Within PBE, trigonal VNbS2Se2 (P3m1) (remark: doubtful: it includes the strain energy of another functional's geometry) is found to have a formation energy of -0.9 eV per atom. hexagonal AlBN2 (P-6m2) was studied in rev-vdW-DF2, where its formation energy equals -0.5 eV per atom. Within LDA, cubic titanium monosilicide (Fm-3m) is found to have a formation energy of -0.5 eV per atom. Experimentally, TiSi (Pnma) has a formation enthalpy of -39.2 kcal/mol (298 K). Within PET-OMat-S (machine-learned potential), Hf2CTe2 (I4/mmm) (remark: doubtful: it includes the strain energy of another functional's geometry) is found to have a formation energy of -0.6 eV per atom. orthorhombic TiTaNb5Ru7 (Amm2) was studied in LDA (remark: doubtful: it includes the strain energy of another functional's geometry), where its formation energy equals -0.3 eV per atom. Within PBEsol, orthorhombic Zn5SeTe4 (Imm2) is found to have a formation energy of -0.4 eV per atom. monoclinic HfGeSi2O8 (C2) was studied in PBEsol, where its formation energy equals -2.6 eV per atom. Within PET-OMAD-S (machine-learned potential), hexagonal platinum monoboride (P6_3/mmc) is found to have a formation energy of 0.1 eV per atom. Ba2CoSi2O7 (P-421m) (spins ferromagnetic) was studied in PBEsol, where its formation energy equals -2.7 eV per atom. TaP (P63mc) was studied in PBEsol, where its formation energy equals -0.1 eV per atom. cubic cadmium stannate was studied in PBEsol, where its formation energy equals -1.3 eV per atom. Within LDA, Ge2SbAlTe5 (P3m1) is found to have a formation energy of -0.2 eV per atom. Within PET-OMat-S (machine-learned potential), LaInSb (I41md) is found to have a formation energy of -0.6 eV per atom. cubic Li6CuCl8 (Fm-3m) was studied in LDA (remark: doubtful: it includes the strain energy of another functional's geometry), where its formation energy equals -1.7 eV per atom. orthorhombic SbNbO4 (Cmmm) was studied in revPBE (remark: doubtful: it includes the strain energy of another functional's geometry), where its formation energy equals -1.8 eV per atom. hexagonal In2GaAlSe6 (P-6m2) was studied in r2SCAN (remark: doubtful: it includes the strain energy of another functional's geometry), where its formation energy equals -0.6 eV per atom. Within PBE, tetragonal Hf2Ta2Fe2C (I-4m2) is found to have a formation energy of -0.3 eV per atom. Within r2SCAN, orthorhombic HfTaTi2Si4 (Pmmm) (remark: doubtful: it includes the strain energy of another functional's geometry) is found to have a formation energy of -0.4 eV per atom. orthorhombic K4ZrCO6 (Imm2) was studied in r2SCAN, where its formation energy equals -2.2 eV per atom. Within revPBE, monoclinic SnGeTe2 (Cm) is found to have a formation energy of -0.2 eV per atom. Within PBE+U, monoclinic EuCa9Mg5As10 (Cm) is found to have a formation energy of -1.1 eV per atom. Within RPBE, cubic gallium phosphide (Pa-3) is found to have a formation energy of -0.2 eV per atom. When GaP (F-43m) is measured, the formation enthalpy is -103.8 kJ/mol (from red phosphorus). Within rVV10, rock-salt indium nitride is found to have a formation energy of 0.2 eV per atom. In experiments on InN (P63mc), the formation enthalpy is -4.8 kcal/mol (298 K). tetragonal CoGe3 (P4_2/mnm) was studied in PBE, where its formation energy equals 0.1 eV per atom. Within PBE, trigonal Pb2MgBr6 (P-3m1) is found to have a formation energy of -1.1 eV per atom. tetragonal PbSiS4 (I-4) was studied in PBEsol, where its formation energy equals -0.3 eV per atom. hexagonal LaRu3As2 (P6/mmm) was studied in MACE-MPA-0 (machine-learned potential), where its formation energy equals -0.5 eV per atom. Within r2SCAN, tetragonal GeBi2S2Te2 (I-4m2) (remark: doubtful: it includes the strain energy of another functional's geometry) is found to have a formation energy of -0.1 eV per atom. KAlTi2O6 (Pmm2) was studied in r2SCAN (remark: doubtful: it includes the strain energy of another functional's geometry), where its formation energy equals -2.9 eV per atom. Within AM05, hexagonal TiSiC2 (P6_3mc) is found to have a formation energy of -0.1 eV per atom. Within SCAN, SnSi2O6 (C222) (remark: doubtful: it includes the strain energy of another functional's geometry) is found to have a formation energy of -2.5 eV per atom. Within WC, tetragonal Sn2ZnH6 (I4/mmm) (remark: doubtful: it includes the strain energy of another functional's geometry) is found to have a formation energy of 0.3 eV per atom.